{"compound": "amorphous SiO2 with a surface Si-CH3 density of 4.1 nm⁻²", "system": "etch step (*O)3Si(CH3) + HF(g) + NH3(g) → (*O)3SiF + CH4(g) + NH3(g) (HF replacing CH3, with NH3 as the proton's relay), surface Si with pre-reaction bonds to O of 1.61, 1.64 and 1.66 Å and to C of 1.84 Å, of which the 1.84 Å one breaks, lateral cell area 1.45 nm²", "method": "r²SCAN+rVV10", "remark": "not checked against measurements; one patch of a glass that a learned potential made; one site of one small amorphous model", "simultaneous adsorption energy of both reactant molecules (below zero when bound) [eV]": -1.16}